Simulation summary

According to MACE-MPA-0 (machine-learned potential), Sn2SiGeO8 (space group C2) has a bulk modulus of 17 GPa.
According to r²SCAN, Bi substituting for Te in kotulskite (PdTe) (space group P63/mmc) (1 in 16) has a lattice constant a of 4.189 Å, a lattice constant c of 5.733 Å, a mean distance from the doped site to its 6 nearest neighbours of 2.866 Å and a change in volume per atom of 0.228 %.
At the HSE level, Ga substituting for Cd in Fr2CdSe2 (space group Ibam) (1 in 6) shows a theoretical widest gap near the Fermi level of 1.996 eV and a theoretical gap between filled and empty levels of 0.000 eV.
At the vdW-DF2 level, Y2Fe3Al (space group P63/mmc) shows a net moment of 0.7 μB per atom.
According to r²SCAN, a neutral vacant Rh site (Va_Rh) in Rh-Co-Pt compound RhCo6Pt (space group P4/mmm) (32-atom cell) has a density of states within about 0.4 eV of the Fermi level of 0.805 states/eV per atom, a spin polarisation near the Fermi level of -67.05 %, a net spin moment of the cell of 51.76 μB and a largest spin moment on one atom of 2.101 μB.
According to GGA-PBEsol, beryllium zinc selenide (BeZn2Se3) (space group P3m1) has a volume of 21 Å³ per atom.
At the MS-B86bl level, a (0001) film of Ru4Co (about 11 Å thick ({111} on the underlying cubic axes), with Cu for the outermost Ru) (remark: doubtful) shows a net moment of 0.5 μB per atom.
At the PET-OMAD-S (machine-learned potential) level, the Li-Ag-Au compound Li3Ag4Au4 (space group Cm) shows an energy of formation of -0.3 eV per atom.
According to GGA-PBEsol, Y2IrNiB2N2 (space group P-4m2) has a density of states within about 0.4 eV of the Fermi level of 0.281 states/eV per atom.
At the GGA-PBEsol level, a neutral vacant W site (Va_W) (site 2 of 2) in Ti-W-Mo-Al compound TiW2MoAl12 (space group Pmm2) (32-atom cell) shows a density of states within about 0.4 eV of the Fermi level of 0.371 states/eV per atom.
According to optPBE-vdW, ordered Sn0.125Si0.875C (space group Pmm2) has an energy of formation of -0.1 eV per atom.
At the r²SCAN level, C substituting for Ge in Si4Sn3Ge (space group P-43m) (1 in 4) shows a lattice constant a of 5.820 Å, a mean distance from the doped site to its 4 nearest neighbours of 2.018 Å and a change in volume per atom of -3.930 %.
According to rev-vdW-DF2, a (0 0 1)-oriented surface of pyrite-type GeN2 (9.4 Å film) has an ionization potential of 5.4 eV.
According to HISS, a (10-10)-oriented surface of Cu-Al compound Cu2Al (space group P-3m1) (7.1 Å film) has a theoretical band gap of 0.0 eV.
At the vdW-DF2 level, a (10-10)-oriented surface of Mn-Rh-Pt compound Mn3Rh2Pt (space group P-3m1) (3.7 Å film) shows a work function of 4.3 eV.
According to HSE, a (0 0 1)-oriented surface of Tb-Ni-Al compound TbNiAl2 (space group Cmcm) (3.4 Å film) has a density of states within about 0.2 eV of the Fermi level of 0.488 states/eV per atom, a spin polarisation near the Fermi level of 34.86 % and a largest spin moment on one atom of 6.069 μB.